Computed values

| Crystal | Space group | Functional | Polycrystalline longitudinal sound velocity [km s⁻¹] | v_t (polycrystal) [km s⁻¹] | Θ_D (elastic) [K] |
|---|---|---|---|---|---|
| LiMoOsGa | F-43m | PET-MAD-S 1.6 (machine-learned potential) | 5.105 | 2.609 | 362.4 |
| IrNi7 | Fm-3m | PET-OMat-S (machine-learned potential) | 5.533 | 2.955 | 437.1 |